Q: What does r2SCAN+rVV10 give for polar Pca2₁ ZrO2 containing Sc on 12.5% of cation sites together with compensating O-site vacancies on 3.12% of O sites (epitaxially strained to the (001) plane of the polar phase at +2% biaxial strain, in its own lowest-energy orientation, single Zr28Sc4O62 SQS)?
A: The mean Bader charge of Sc is 2.12 e, the mean Bader charge of Zr is 2.68 e and the mean Bader charge of O is -1.35 e.

Q: What does r2SCAN+rVV10 give for tetragonal (P42/nmc) HfO2 with Sc on 6.25% of the cation sites and compensating vacancies on 1.56% of the O sites (clamped to the polar phase's (111) plane at +1% biaxial strain, in its own lowest orientation, one quasi-random Hf30Sc2O63 cell) (remark: the tetragonal cell is distorted, and is tetragonal only on average)?
A: The mean Bader charge of Sc is 2.12 e.